Computed values

Compound  System  Theory  Remark  O 1s XPS peak position on a binding-energy scale zeroed at the adsorbate-free surface's vacuum level and calibrated with one measured line [eV]  XPS chemical shift of O 1s from the substrate component [eV]  Initial-state O 1s chemical shift referenced to the substrate signal [eV]  Final-state (screening) contribution to the O 1s binding energy shift from the substrate line [eV]
α-cristobalite SiO2(101) with 4.9 Q³ silanols/nm²  surface O atom (bonded to Si, and to Hf of the adsorbate; 0.4 Å below the adsorbate-free surface's top heavy atom) beside the adsorbed product of the step O-HfCl3* + iPrOH → O-HfCl2(OiPr)* + HCl (earlier: HfCl4 binds at O-H and loses Cl as HCl), coverage 0.61 per nm²  r2SCAN ΔSCF on r2SCAN+rVV10 geometries  its lab check passed, but had no case like this; the product may have lower forms  537.04  -0.93  -0.30  -0.63